Bi2Sn4P [R-3m], (10-11) surface, slab thickness = 11.0 Å / r2SCAN+rVV10 / work function φ: 4.18 eV
Mn2La3N5 [Immm], (100) surface, slab thickness = 3.6 Å / BEEF-vdW (remark: not the ground state) / work function φ: 2.30 eV
AlAu2Ca2, thin film exposing the (100) face, with a thickness of about 15 Å, orientation given in the ordered crystal's own axes / r²SCAN / work function φ: 2.67 eV
MoW2Ta3 [Cmmm], (010) surface, slab thickness = 13.6 Å / AM05 / work function φ: 4.31 eV
Ag2Cu7 [Immm], (001) surface, 12.5 Å film / r²SCAN / work function φ: 4.14 eV
YZnGa3, (100) film, about 8 Å thick / r²SCAN / work function φ: 4.23 eV
MoCo2Pt [I-4m2], (100) surface, 3.7 Å film / GGA-PBEsol (remark: doubtful: this method may have relaxed the cell to another structure than the given one) / work function φ: 5.02 eV
Al2GaInN4 [C2/m], (010) surface, slab thickness = 4.5 Å / LDA / work function φ: 4.86 eV
CaZn2AlSi [I-4m2], (100) surface, 6.0 Å film / r²SCAN / work function φ: 3.97 eV
ZnIn2S4 [P63mc], sheet, 2 layers / LDA (remark: doubtful) / work function φ: 7.06 eV
ordered HfAs0.5P0.5 [R3m], (11-20) surface, slab thickness = 5.5 Å / r²SCAN / work function φ: 4.20 eV
GaPd2BaSb [P4/nmm], (100) surface, slab thickness = 4.6 Å / r²SCAN / work function φ: 3.16 eV